BaBiLiSSe2 (Cmcm, #63) was studied in DFT-r2SCAN, where its a equals 4.273 Å, its length of lattice vector b equals 13.99 Å, its cell length c equals 10.61 Å, its ρ equals 5.688 g/cm³, its mean nearest-neighbor separation equals 2.696 Å and its mean Li–neighbor distance (4 nearest neighbors) equals 2.539 Å.

CaRhP (0 0 1) (P2_13, #198) (12.3 Å film) was studied in vdW-DF3-opt1, where its DOS within ~0.2 eV of E_F equals 0.499 states/eV per atom.

Within DFT-HSE06, TiNb12Al3 (Pmmm, #47) is found to have a DOS within ~0.4 eV of E_F of 0.890 states/eV per atom.

Within WC, the (0 0 1) surface of beryllium diphosphide (BeP2) (C2/c, #15) (3.7 Å film) (remark: doubtful: it includes the strain energy of another functional's geometry) is found to have a surface formation energy of 1.44 J/m².

Within PBEsol+SOC, Co substituting for Cu in wurtzite-stannite Cu2ZnGeS4 (Pmn21) (25% Co) is found to have a net spin magnetic moment per cell of 2.002 Bohr magnetons, a largest single-site spin moment (m_max) of 1.745 Bohr magnetons and a magnitude of the largest atomic orbital magnetic moment of 0.174 Bohr magnetons.

Within TM, a neutral calcium-site vacancy (next to 7 Ag, 1 Bi and 6 Ca) in Ca4Ag3Bi (R-3m, #166) (32-atom cell) is found to have a DOS within ~0.4 eV of E_F of 0.482 states/eV per atom.

Within PBEsol+DMFT, a lead substitutional on manganese in L21 MnCo2Al (12.5% Pb) is found to have a highest long-lived on-site d-electron moment in the paramagnetic (PM) phase of 3.332 Bohr magnetons and a maximum instantaneous local moment of a d shell of 3.537 Bohr magnetons.

Ir3S8 (R-3) was studied in DFT (LDA), where its DOS within ~0.4 eV of E_F equals 0.266 states/eV per atom.